Simulation summary

1. tetragonal MgY<sub>2</sub>Sb<sub>2</sub> (#127): DFT-PBEsol ΔE<sub>f</sub> -0.9 eV/atom
2. monoclinic InB<sub>3</sub>N<sub>2</sub>P<sub>2</sub> (#11): revTPSS (remark: doubtful: it includes the strain energy of another functional's geometry) ΔE<sub>f</sub> 0.1 eV/atom
3. Nb2TiVSe8 (C2/m): vdW-DF-C09 (remark: doubtful: it includes the strain energy of another functional's geometry) ΔE<sub>f</sub> -0.8 eV/atom
4. AlIn5As6 (Cm): DFT-PBE (remark: doubtful: it includes the strain energy of another functional's geometry) ΔE<sub>f</sub> -0.3 eV/atom
5. tetragonal bismuth oxysulfide (#139): SevenNet-0 (machine-learned potential) ΔE<sub>f</sub> -1.0 eV/atom
6. rhombohedral GaAlO<sub>3</sub> (#160): PBE+D3 (remark: doubtful: it includes the strain energy of another functional's geometry) ΔE<sub>f</sub> -2.3 eV/atom
7. Al3PAs2 (I-4m2): DFT-PBE ΔE<sub>f</sub> -0.5 eV/atom
8. cubic ThPdSn (#216): DFT-PBEsol ΔE<sub>f</sub> -0.9 eV/atom
9. monoclinic SnSiO<sub>4</sub> (#4): LAK (remark: doubtful: it includes the strain energy of another functional's geometry) ΔE<sub>f</sub> -2.3 eV/atom
10. rhombohedral La<sub>3</sub>YZr<sub>4</sub>O<sub>14</sub> (#166): DFT (r2SCAN) ΔE<sub>f</sub> -3.9 eV/atom
11. NaCl-type strontium selenide: rev-vdW-DF2 (remark: doubtful: it includes the strain energy of another functional's geometry) ΔE<sub>f</sub> -2.1 eV/atom [experiment: formation enthalpy = -387 kJ/mol, or -2.01 eV/atom (cubic)]
12. monoclinic Sc<sub>2</sub>GaAl<sub>3</sub>N<sub>6</sub> (#12): DFT-PBEsol (remark: doubtful: it includes the strain energy of another functional's geometry) ΔE<sub>f</sub> -1.3 eV/atom
13. Pb₃SSeTe (P3m1): DFT-PBE (remark: doubtful: it includes the strain energy of another functional's geometry) ΔE<sub>f</sub> -0.5 eV/atom
14. SiGe3O8 (C2): revPBE (remark: doubtful: it includes the strain energy of another functional's geometry) ΔE<sub>f</sub> -1.7 eV/atom
15. 2H-tin disulfide (#164), 2D slab, 1 ML: PBE+D3(BJ) ΔE<sub>f</sub> -0.5 eV/atom
16. orthorhombic TiIrSi (#62): DFT (LDA) (remark: doubtful: it includes the strain energy of another functional's geometry) ΔE<sub>f</sub> -1.1 eV/atom
17. orthorhombic TaNbB<sub>4</sub> (#71): SevenNet-l3i5 (machine-learned potential) ΔE<sub>f</sub> -0.7 eV/atom
18. orthorhombic SnSi<sub>2</sub>Ge<sub>3</sub> (#44): DFT-PBE (remark: doubtful: it includes the strain energy of another functional's geometry) ΔE<sub>f</sub> 0.1 eV/atom
19. AgPd2AuSn2 (P-3m1): SevenNet-0 (machine-learned potential) ΔE<sub>f</sub> -0.3 eV/atom
20. ZrHfTi2O8 (P-1): MACE-MPA-0 (machine-learned potential) ΔE<sub>f</sub> -3.4 eV/atom
21. rhombohedral Hg<sub>5</sub>STe<sub>4</sub> (#160): DFT-PBEsol ΔE<sub>f</sub> -0.2 eV/atom
22. monoclinic W<sub>3</sub>Mo<sub>4</sub> (#12): PET-MAD-S 1.6 (machine-learned potential) ΔE<sub>f</sub> 0.0 eV/atom
23. monoclinic YSc<sub>4</sub>Ga<sub>2</sub>N<sub>7</sub> (#8): SevenNet-0 (machine-learned potential) ΔE<sub>f</sub> -1.4 eV/atom
24. PbSn4Se5 (I4/mmm): DFT-PBEsol ΔE<sub>f</sub> -0.5 eV/atom
25. SnGeSi4O12 (C2): DFT-PBEsol (remark: doubtful: it includes the strain energy of another functional's geometry) ΔE<sub>f</sub> -2.4 eV/atom
26. trigonal CuGaSSe (#156): PET-OMat-S (machine-learned potential) ΔE<sub>f</sub> -0.4 eV/atom
27. tetragonal BaPbHf<sub>2</sub>O<sub>6</sub> (#121): SevenNet-0 (machine-learned potential) ΔE<sub>f</sub> -3.0 eV/atom
28. FeTi2S2Se2 (C2/m): DFT-PBE (remark: doubtful: it includes the strain energy of another functional's geometry) ΔE<sub>f</sub> -1.0 eV/atom
29. monoclinic Sn<sub>2</sub>Ge<sub>2</sub>SeTe<sub>3</sub> (#8): LAK (remark: doubtful: it includes the strain energy of another functional's geometry) ΔE<sub>f</sub> -0.1 eV/atom
30. LiSr3SbO6 (R-3c): DFT-PBEsol ΔE<sub>f</sub> -2.5 eV/atom
31. trigonal In<sub>2</sub>NP (#156): DFT-PBEsol ΔE<sub>f</sub> 0.1 eV/atom
32. monoclinic CdZn<sub>4</sub>O<sub>5</sub> (#8): DFT-PBE ΔE<sub>f</sub> -1.3 eV/atom